DFT results

WMoO6 (Pmn21, no. 31), ε_biax = +1% in the (010) plane by r2SCAN+rVV10 → maximum distance from O to its first-shell neighbors 2.088 Å, strain along the (010) plane normal -1.293 %